{"formula": "Ir(CH2CHCH2)3(ads) → Ir(CH2CHCH2)2(CH2CHCH)(ads) + H(ads) on Ir(111) at a CO precoverage of 5.6 nm⁻²", "case": "1.61 nm² of surface per periodic cell", "xc": "harmonic transition-state theory on rev-vdW-DF2", "remark": "this method missed its lab check on clean surfaces' barriers; the barrier may be too high, as the path starts above the reactants' lowest state; any barrier to entering the layer is left out; may be too fast, as any rise to the separated fragments isn't counted", "log10 of the probability of reaction per impinging gas molecule at 300 °C, provided the layer does not block it": -0.4}
{"formula": "N2H4* → 2 NH2* on (CH3)3CN-precovered Mo(110) (2.9 (CH3)3CN/nm²)", "case": "1.75 nm² of surface per periodic cell", "xc": "harmonic transition-state theory on RPBE//rev-vdW-DF2", "remark": "any barrier to entering the layer is left out", "log10 of the probability of reaction per impinging gas molecule at 300 °C, provided the layer does not block it": -7.9}
{"formula": "the reaction CH3CH2I* → C2H5* + I* on Ru(0001) precovered with 4.9 I per nm²", "case": "1.02 nm² cell", "xc": "harmonic transition-state theory on r2SCAN+rVV10//rev-vdW-DF2", "remark": "the same calculation in rev-vdW-DF2 missed its lab check on clean surfaces' barriers; any barrier to entering the layer is left out; further bonds break past the saddle", "log10 of the probability of reaction per impinging gas molecule at 300 °C, provided the layer does not block it": 0.0}